Task: estimate the DFT (PBEsol) result for monoclinic O7Si2TiY in C2.
Answer: isotropic shear modulus μ (Hill approximation) 60.54 GPa, isotropic Young's modulus in the Voigt–Reuss–Hill (VRH) scheme 160.4 GPa, largest single-site spin moment (m_max) 0.731 μB and VRH Poisson's ratio 0.325

Q: What does MACE-MPA-0 (machine-learned potential) give for monoclinic Al2Mg7Zn2 in C2/m?
A: The isotropic shear modulus μ (Hill approximation) is 16.13 GPa, the isotropic Young's modulus in the Voigt–Reuss–Hill (VRH) scheme is 43.23 GPa, the VRH Poisson's ratio is 0.340, the longitudinal sound velocity vl (polycrystalline) is 5.000 km/s, the aggregate shear-wave velocity VS is 2.461 km/s and the Debye temperature derived from elastic moduli is 302.5 K.

Q: What does MEAM (force field) give for tetragonal CoPt4 in I4/m?
A: The isotropic shear modulus μ (Hill approximation) is 73.05 GPa, the isotropic Young's modulus in the Voigt–Reuss–Hill (VRH) scheme is 200.6 GPa, the C11 is 345.5 GPa, the C12 is 210.6 GPa, the C13 is 233.5 GPa and the C33 is 326.1 GPa.

Q: What does PET-OMat-S (machine-learned potential) give for orthorhombic B4C2Rh4UY in Cmmm?
A: The isotropic shear modulus μ (Hill approximation) is 52.07 GPa, the isotropic Young's modulus in the Voigt–Reuss–Hill (VRH) scheme is 144.1 GPa, the highest zone-center phonon frequency of the computed cell is 1267 1/cm, the energy relative to the composition-weighted average of URh2B2C and YRh2B2C in their I4/mmm forms is -4.356 meV atom⁻¹, the VRH Poisson's ratio is 0.383 and the longitudinal sound velocity vl (polycrystalline) is 5.514 km/s.

Task: estimate the MACE-MPA-0 (machine-learned potential) result for PdAu3In in Cmcm.
Answer: isotropic shear modulus μ (Hill approximation) 22.99 GPa, isotropic Young's modulus in the Voigt–Reuss–Hill (VRH) scheme 64.68 GPa, VRH Poisson's ratio 0.406, longitudinal sound velocity vl (polycrystalline) 3.132 km/s, aggregate shear-wave velocity VS 1.243 km/s and Debye temperature derived from elastic moduli 159.6 K

Q: What does MACE-MPA-0 (machine-learned potential) give for Sc6Pb2S in P-3m1?
A: The isotropic shear modulus μ (Hill approximation) is 27.70 GPa, the isotropic Young's modulus in the Voigt–Reuss–Hill (VRH) scheme is 72.87 GPa, the C11 is 104.6 GPa, the C12 is 52.51 GPa, the C13 is 43.20 GPa and the C33 is 104.5 GPa.

Q: What does PET-MAD-S 1.6 (machine-learned potential) give for tetragonal NbO8VY2 in I-4m2?
A: The isotropic shear modulus μ (Hill approximation) is 47.70 GPa, the isotropic Young's modulus in the Voigt–Reuss–Hill (VRH) scheme is 127.7 GPa, the highest zone-center phonon frequency of the computed cell is 898.2 1/cm, the energy relative to the composition-weighted average of YVO4 and YNbO4 in their I41/amd forms is 0.693 meV atom⁻¹, the VRH Poisson's ratio is 0.339 and the longitudinal sound velocity vl (polycrystalline) is 6.618 km/s.

Q: What does PET-OMat-S (machine-learned potential) give for rhombohedral AsAu3CsRb2Sb in R3m?
A: The isotropic shear modulus μ (Hill approximation) is 4.96 GPa, the isotropic Young's modulus in the Voigt–Reuss–Hill (VRH) scheme is 13.52 GPa, the highest zone-center phonon frequency of the computed cell is 208.4 1/cm, the energy relative to the composition-weighted average of CsRb2Au3As2 and CsRb2Au3Sb2 in their R-3m forms is 0.156 meV atom⁻¹, the VRH Poisson's ratio is 0.362 and the longitudinal sound velocity vl (polycrystalline) is 1.880 km/s.

Q: What does SevenNet-l3i5 (machine-learned potential) give for hexagonal CrIr5 in P-62m?
A: The isotropic shear modulus μ (Hill approximation) is 102.7 GPa, the isotropic Young's modulus in the Voigt–Reuss–Hill (VRH) scheme is 278.8 GPa, the C11 is 476.4 GPa, the C12 is 277.4 GPa, the C13 is 236.3 GPa and the C33 is 496.8 GPa.

Task: estimate the MACE-MPA-0 (machine-learned potential) result for tetragonal BaGa2MgZn in I-4m2.
Answer: isotropic shear modulus μ (Hill approximation) 22.19 GPa, isotropic Young's modulus in the Voigt–Reuss–Hill (VRH) scheme 55.34 GPa, C11 64.88 GPa, C12 17.30 GPa, C13 28.55 GPa and C33 49.63 GPa

Q: What does PET-MAD-S 1.6+D3(BJ) (machine-learned potential) give for orthorhombic Cd3Mg2Se2Te3 in Imm2?
A: The isotropic shear modulus μ (Hill approximation) is 13.72 GPa, the isotropic Young's modulus in the Voigt–Reuss–Hill (VRH) scheme is 37.11 GPa, the VRH Poisson's ratio is 0.352, the longitudinal sound velocity vl (polycrystalline) is 3.497 km/s, the aggregate shear-wave velocity VS is 1.670 km/s and the Debye temperature derived from elastic moduli is 177.5 K.

Q: What does PET-OMat-S (machine-learned potential) give for tetragonal Ta8V in I4/mmm?
A: The isotropic shear modulus μ (Hill approximation) is 35.55 GPa, the isotropic Young's modulus in the Voigt–Reuss–Hill (VRH) scheme is 100.3 GPa, the C11 is 233.6 GPa, the C12 is 162.8 GPa, the C13 is 162.0 GPa and the C33 is 234.9 GPa.